bare W(110), reaction C2H3O2* + NH3 → AcOH + NH2* at a full inhibitor layer of acetic acid (bound by AcOH → C2H3O2* + ½ H2; 7.4 per nm²), 1.48 nm² cell by RPBE//r2SCAN+rVV10 (remark: r2SCAN+rVV10 missed its lab check on layers' densities and losses) → activation energy from the adsorbed state 2.48 eV, energy of the transition state with respect to the separated reactants 2.53 eV, reaction energy to the adsorbed products, relative to the separated reactants 2.21 eV, reaction energy from the separated reactants to the separated products 0.76 eV, energy of the separated products relative to the separated reactants, with surface annealing 0.01 eV, byproduct desorption energy, E_des -1.45 eV
Al_Ti substitutional defect in amorphous Ti38B25N37, averaged over sites by PBEsol on r2SCAN geometries (remark: not checked against measurements; a learned potential made the glass) → substitution energy relative to bulk Al and bulk Ti 1.71 eV